[HSE06@PBE] In₂Ga₂P₃As (Pmm2, orthorhombic): calculated width of the largest electronic gap close to EF = 1.313 eV, calculated occupied-unoccupied gap = 1.313 eV
[HSEsol] Ta2O5 (Cmmm): calculated width of the largest electronic gap close to EF = 3.514 eV, calculated occupied-unoccupied gap = 3.514 eV [experiment: Ta2O5 (phase not stated): band gap 4.0 eV]